amorphous InGaZnO4, O atom (bonded to 3 In and 1 Zn; 3.18 Å from the defect) at an O vacancy holding two H (charge 0; as two H on metals; the missing O was bonded to 1 Ga and 3 Zn; nearest metals Zn at 1.7 Å, Zn at 1.9 Å, Zn at 2.5 Å, Ga at 3.1 Å and In at 3.4 Å) / LAK on r2SCAN geometries (remark: such values missed their lab check; a learned potential made the glass) / ¹⁷O NMR quadrupolar coupling parameter C_Q -2.98 MHz